Calculated properties

monoclinic bismuth vanadium oxide (BiVO4) (space group C2) was studied in r2SCAN (remark: signs depend on the cell's orientation), where its d14 coefficient equals 17.7 pC/N, its d16 coefficient equals 57.1 pC/N, its d21 coefficient equals 9.8 pC/N, its d22 coefficient equals 30.5 pC/N, its d23 coefficient equals 8.0 pC/N and its d25 coefficient equals 9.7 pC/N. PdSbTe (space group P213) was studied in r2SCAN, where its single-axis rms displacement u_rms (Pd, 298 K) equals 0.086 Å, its single-axis rms displacement u_rms (Sb, 298 K) equals 0.089 Å and its single-axis rms displacement u_rms (Te, 298 K) equals 0.088 Å. Electrons in BaSrMg2F8 (space group I-4) was studied in r2SCAN + SOC, where its 900 K Seebeck coefficient when doped to 1e+18 carriers per cubic centimeter equals -556 uV/K, its 900 K Seebeck coefficient when doped to 1e+19 carriers per cubic centimeter equals -359 uV/K and its 900 K Seebeck coefficient when doped to 1e+20 carriers per cubic centimeter equals -173 uV/K. cubic nickel zinc carbide (Ni3ZnC) (space group Pm-3m) was studied in r2SCAN (remark: has imaginary modes; without LO-TO splitting), where its maximum zone-center phonon frequency (no LO-TO splitting) equals 600 cm-1.